Computed values

crystal  symmetry  system  functional  remark  result
orthorhombic scandium iridium indium oxide (Sc2IrInO8)  No. 65  neutral Ir on the Sc site (IrSc), supercell size: 24 atoms  r2SCAN+rVV10  -  DOS within ~0.4 eV of E_F 0.471 states/eV per atom
hexagonal Pd3Ti3Ge2Si  No. 189  (10-10) surface, 5.7 Å slab  DFT (PBEsol)  -  specific surface energy 2.20 J m⁻²
TiAl3-type InPd3  No. 139  -  DFT (r2SCAN)  -  DOS within ~0.4 eV of E_F 0.484 states/eV per atom
A15 IrNb3  -  Ta at the Nb position (TaNb), 1 out of 24  DFT (PBEsol)  -  ΔE_sub -0.08 eV
trigonal disilver hydrogen phosphate  No. 151  -  MACE-MPA-0 (machine-learned potential)  -  formation enthalpy -1.38 eV atom⁻¹
CsKRb2Ca4As4  I4mm  -  AM05  doubtful  harmonic average of the effective mass of holes over crystal directions 1.279 mₑ
monoclinic intermetallic NbPtAg4  No. 10  -  DFT (r2SCAN)  -  DOS within ~0.4 eV of E_F 0.612 states/eV per atom; VRH shear modulus G 21.66 GPa; polycrystalline Young's modulus (Hill) 61.88 GPa; Poisson's ratio (Hill) 0.429; isotropic aggregate V_P 3.837 km/s; polycrystalline transverse sound velocity 1.356 km/s
trigonal intermetallic Mn3Rh2Pt  No. 164  (10-10) surface, 7.4 Å slab  hybrid DFT (HSE06)  -  computed bandgap energy 0.00 eV
Na3H2I  Immm  (010) surface, 9.4 Å film  WC  -  ionization potential (IP) 4.88 eV
tetragonal hafnium nitride (Hf4N5)  No. 87  neutral vacancy on the N sublattice (VN) (4-fold site), 36-site supercell, μ_N at the N-rich limit  r2SCAN+SOC  doubtful: it includes the strain energy of another functional's geometry  energy of formation 3.81 eV
trigonal intermetallic Y3Ir2NiAl3  No. 157  -  DFT (r2SCAN)  -  lattice constant a 6.874 Å; c 4.087 Å
tetragonal barium terbium niobium oxide (Ba2TbNbO6)  No. 87  (100) surface, 8.9 Å slab  hybrid DFT (HSE06)  doubtful  computed bandgap energy 3.85 eV